First-principles data

TASK run on near-interfacial V_O defect containing 2 added H atoms, a-Al₂O₃ on a-InGaZnO₄, 1.5 Å into the a-InGaZnO₄ from interface 1 (remark: one site in one model; the glass itself may hold the carrier; the passivant doesn't stay bonded at the defect; includes a wider rearrangement of the stack; the same calculation in HSE06 missed its lab check) finished: E(+4/+2) − E_V, with E_V of amorphous InGaZnO₄ = 1.58 eV
TASK run on a Ga vacancy with added H near the interface of amorphous SiO2 on amorphous InGaZnO4, 2.6 Å into the amorphous InGaZnO4 from interface 1 (remark: one site in one model; one charge is only metastable; the glass itself may hold the carrier; includes a wider rearrangement of the stack; the same calculation in HSE06 missed its lab check) finished: E(+3/+2) − E_V, with E_V of amorphous InGaZnO₄ = -0.09 eV, E(+2/+1) − E_V, with E_V of amorphous InGaZnO₄ = -0.20 eV
r2SCAN run on H_i near the a-HfO₂/a-InGaZnO₄ interface, distance to interface 1 = 0.3 Å, in a-HfO₂, CN(O) = 1 at q = +1, CN(In) = 1 and CN(Zn) = 1 at q = -1 (remark: one site in one model; one charge is only metastable; its depth differs with its charge; the same calculation in HSE06 missed its lab check) finished: E(+1/-1) − E_V, with E_V of amorphous InGaZnO₄ = 2.71 eV